Calculated properties

reactant complex of the gas-phase reaction Si(CH3)3(N(CH3)2) + Si(NH2)(OSiH3)3 → Si(CH3)3(NH2) + Si(OSiH3)3(N(CH3)2), singlet; second reactant: a molecular model of an amino group on oxide; surface modeled: silicon oxynitride; r2SCAN-D4//ωB97X-D3(BJ) (remark: not checked against measurements); enthalpy at 298 K relative to the separated reactants -31.3 kJ/mol